Computed values

At the AK13 level, GaVO4 (space group Fd-3m) shows a hole conductivity effective mass (directional harmonic mean) of 2.335 mₑ.

At the DFT (LDA) level, ordered SnPbSe0.5Te1.5 (space group R3m) (remark: doubtful: the gap is so narrow that the bands may be inverted) shows a hole conductivity effective mass (directional harmonic mean) of 0.066 mₑ.

At the DFT-PBEsol level, SbAs3N4O4 (space group P1) shows a hole conductivity effective mass (directional harmonic mean) of 2.158 mₑ, a modulus of rigidity (Hill average) of 20.45 GPa, an aggregate Young's modulus Y (VRH) of 51.10 GPa, a maximum zone-centre phonon frequency ω_max of the modelled cell of 945.1 cm-1, an energy of mixing ΔE_mix (reference states: SbNO and AsNO, both in space group Cc) of 0.910 meV per atom and a ν (Hill average) of 0.250.

At the DFT-r2SCAN level, YScAl2O6 (space group R-3) shows a hole conductivity effective mass (directional harmonic mean) of 1.306 mₑ, a maximum zone-centre phonon frequency ω_max of the modelled cell of 698.7 cm-1 and an energy of mixing ΔE_mix (reference states: YSc3O6 and YAl3O6, both in space group R-3) of -1.083 meV per atom.

At the AM05 level, Ca2SiO4 (space group Pbam) shows a hole conductivity effective mass (directional harmonic mean) of 1.892 mₑ.

According to r²SCAN+SOC, AgAuCdSiS4 (space group I-4) (remark: doubtful) has a hole conductivity effective mass (directional harmonic mean) of 0.478 mₑ.

At the DFT-PBEsol level, Cd4SnSe5 (space group Imm2) shows a hole conductivity effective mass (directional harmonic mean) of 2.169 mₑ.

According to WC, LaCoPoO6 (space group P312) (remark: doubtful) has a hole conductivity effective mass (directional harmonic mean) of 3.020 mₑ.

According to r²SCAN+SOC, BaIn2Te3Se (space group C2) has a hole conductivity effective mass (directional harmonic mean) of 0.531 mₑ and an energy of mixing ΔE_mix (reference states: BaIn2Te4 and BaIn2Se4, both in space group I422) of 11.40 meV per atom.

According to N12, KNa2AuSe2 (space group Pnnm) (remark: doubtful) has a hole conductivity effective mass (directional harmonic mean) of 1.371 mₑ.

According to PBEsol+D3, Zn3Cd2In2S8 (space group F222) has a hole conductivity effective mass (directional harmonic mean) of 0.507 mₑ.

According to r²SCAN+D4, ordered In0.5Ga0.5S (space group Pmn2_1) has a hole conductivity effective mass (directional harmonic mean) of 0.694 mₑ.

According to DFT-HSE06, GdTeCl (space group P4/nmm) has a hole conductivity effective mass (directional harmonic mean) of 0.302 mₑ and a largest local magnetic moment (spin contribution) of 7.027 Bohr magnetons.

At the DFT (LDA) level, ScIn2N3 (space group Cmc2_1) shows a hole conductivity effective mass (directional harmonic mean) of 0.762 mₑ.

According to DFT-PBEsol, Al2HfO5 (space group C2/c) has a hole conductivity effective mass (directional harmonic mean) of 1.234 mₑ, a modulus of rigidity (Hill average) of 113.1 GPa, an aggregate Young's modulus Y (VRH) of 286.9 GPa, a ν (Hill average) of 0.269 and a speed of sound (longitudinal, polycrystalline) of 7.487 km s⁻¹.

At the DFT-PBEsol level, AgRhSnS4 (space group Imma) shows a hole conductivity effective mass (directional harmonic mean) of 0.738 mₑ, a modulus of rigidity (Hill average) of 33.97 GPa, an aggregate Young's modulus Y (VRH) of 90.55 GPa, a ν (Hill average) of 0.333 and a speed of sound (longitudinal, polycrystalline) of 4.970 km s⁻¹.

At the DFT-PBEsol level, CsRbScInO4 (space group P2/m) shows a hole conductivity effective mass (directional harmonic mean) of 1.117 mₑ, a modulus of rigidity (Hill average) of 49.96 GPa, an aggregate Young's modulus Y (VRH) of 128.0 GPa, a ν (Hill average) of 0.281 and a speed of sound (longitudinal, polycrystalline) of 5.281 km s⁻¹.

According to DFT-r2SCAN, Li2InBiCl6 (space group R-3) has a hole conductivity effective mass (directional harmonic mean) of 0.755 mₑ.

According to DFT-r2SCAN, FrCdCl3 (space group P6_3/mmc) (remark: doubtful) has a hole conductivity effective mass (directional harmonic mean) of 1.487 mₑ.

At the r²SCAN-L level, Ba2LuAsO6 (space group Fm-3m) (remark: doubtful) shows a hole conductivity effective mass (directional harmonic mean) of 1.691 mₑ.

According to PBEsol+SOC, Be2Si2P3Sb (space group C2) has a hole conductivity effective mass (directional harmonic mean) of 0.254 mₑ and a maximum zone-centre phonon frequency ω_max of the modelled cell of 592.1 cm-1.

At the DFT-PBEsol level, Be3CdZn2Se6 (space group P3m1) shows a hole conductivity effective mass (directional harmonic mean) of 0.439 mₑ, a modulus of rigidity (Hill average) of 31.16 GPa, an aggregate Young's modulus Y (VRH) of 80.88 GPa, a C11 of 105.4 GPa and a C12 of 44.29 GPa.

At the vdW-DF-cx level, AgLiMgO2 (space group C2/m) (remark: doubtful) shows a hole conductivity effective mass (directional harmonic mean) of 1.898 mₑ.

At the GLLB-SC level, Ga2BP3 (space group P3m1) shows a hole conductivity effective mass (directional harmonic mean) of 0.258 mₑ.